Calculated properties

CHOH adsorbed on Ir(111) precovered with 7.8 Cl per nm², 1.03 nm² cell by rev-vdW-DF2 (remark: the layer rearranges into a higher form than its reference, and a lower one may exist; the search may have missed a lower arrangement of the layer) -> net charge of the adsorbed species by Bader analysis 0.24 e, change in work function due to adsorption -0.20 eV, highest harmonic vibrational frequency of the adsorbate 3020 cm-1
cyclo[C(CHCH3)CHCHCHCH] adsorbed on Ni-terminated δ-Ni2Si(100) (axes b < a < c) precovered with 15.3 Si per nm², A = 1.05 nm² by rev-vdW-DF2 -> net charge of the adsorbed species by Bader analysis -1.07 e, change in work function due to adsorption -0.20 eV, highest harmonic vibrational frequency of the adsorbate 3132 cm-1
acetylacetone (enol) adsorbed on GaN(10-10), with one F on each top Ga and one H on each top N, non-dissociative adsorption, θ = 1.01 nm⁻² by r2SCAN+rVV10 -> net charge of the adsorbed species by Bader partitioning 0.04 e, vacuum energy level shift on adsorption -1.09 eV
CH₂OH on PF₃-precovered Rh(111) (3.0 PF₃/nm²), A = 1.01 nm² by rev-vdW-DF2 -> net charge of the adsorbed species by Bader analysis -0.03 e, change in work function due to adsorption -0.32 eV, highest harmonic vibrational frequency of the adsorbate 3543 cm-1
SiH2(NEt2)2 adsorbed on bare InP(110), non-dissociative adsorption, θ = 0.51 nm⁻² by r2SCAN+rVV10 -> net charge of the adsorbed species by Bader partitioning 0.05 e, vacuum energy level shift on adsorption -0.76 eV
CH₂C(CH₂)N adsorbed on the mixed nickel/silicon-terminated (111) face of NiSi already carrying 2.6 nickel adatoms per square nanometer, A = 1.16 nm² by rev-vdW-DF2 -> net charge of the adsorbed species by Bader analysis -1.97 e, change in work function due to adsorption -0.42 eV, highest harmonic vibrational frequency of the adsorbate 3121 cm-1
Co(CH₂CHCH₂)(CO)₃ on Co/Si-terminated CoSi(100) with 5.1 preadsorbed I atoms/nm², A = 1.56 nm² by rev-vdW-DF2 -> net charge of the adsorbed species by Bader analysis -0.01 e, change in work function due to adsorption 0.14 eV, highest harmonic vibrational frequency of the adsorbate 3130 cm-1
SiMe3(NMe2) adsorbed on bare Ge(111), with adatoms and rest atoms (2×2), coverage 0.60 per nm², intact by r2SCAN+rVV10 -> net charge of the adsorbed species by Bader partitioning 0.15 e, vacuum energy level shift on adsorption -1.15 eV
CH3OH adsorbed on Mo(110) precovered with 2.3 acac per nm², 1.75 nm² cell, acac: acetylacetonate by rev-vdW-DF2 (remark: the layer has a lower arrangement that the search missed) -> net charge of the adsorbed species by Bader analysis 0.00 e, change in work function due to adsorption -0.28 eV, highest harmonic vibrational frequency of the adsorbate 3056 cm-1
cyclo[C(CC)CHCHCHCH] adsorbed on Al/Ru-terminated RuAl(110) by rev-vdW-DF2 -> net charge of the adsorbed species by Bader analysis -1.52 e, work function change upon adsorption at one adsorbate per 1.01 nm² -0.42 eV, highest harmonic vibrational frequency of the adsorbate 3100 cm-1
SiH₂I on Si-terminated tetragonal MoSi₂(112) with 2.4 (CH₃)₃CN nm⁻² preadsorbed, A = 1.65 nm² by rev-vdW-DF2 -> net charge of the adsorbed species by Bader analysis -0.24 e, change in work function due to adsorption 0.24 eV, highest harmonic vibrational frequency of the adsorbate 2114 cm-1
H₂O on Si-terminated TaSi₂(101̄2) with 11.8 O atoms per nm² preadsorbed, A = 1.53 nm² by rev-vdW-DF2 (remark: the surface itself rearranges; the layer rearranges into a lower form than its reference) -> net charge of the adsorbed species by Bader analysis -0.06 e, change in work function due to adsorption -0.45 eV, highest harmonic vibrational frequency of the adsorbate 3565 cm-1
NF₃ adsorbed on a freestanding MoS₂ monolayer with one S vacancy per 16 top-layer S sites, non-dissociative adsorption, θ = 0.72 nm⁻² by r2SCAN+rVV10 (remark: at best metastable, as a reacted form is lower in r2SCAN+rVV10) -> net charge of the adsorbed species by Bader partitioning -0.03 e, vacuum energy level shift on adsorption 0.02 eV
ScCp2 adsorbed on Sc/Si-terminated ScSi(010) (axes c < a < b) by rev-vdW-DF2 -> net charge of the adsorbed species by Bader analysis -0.51 e, work function change upon adsorption at one adsorbate per 1.6 nm² -0.13 eV, highest harmonic vibrational frequency of the adsorbate 3156 cm-1
CHF₃ on clean GaAs(110), non-dissociative adsorption, θ = 0.74 nm⁻² by r2SCAN+rVV10 -> net charge of the adsorbed species by Bader partitioning -0.04 e, vacuum energy level shift on adsorption -0.06 eV
Si3H8 adsorbed on Si-terminated IrSi(011) (axes b < a < c) precovered with 7.6 Cl per nm², 1.57 nm² cell by rev-vdW-DF2 -> net charge of the adsorbed species by Bader analysis 0.02 e, change in work function due to adsorption -0.01 eV, highest harmonic vibrational frequency of the adsorbate 2168 cm-1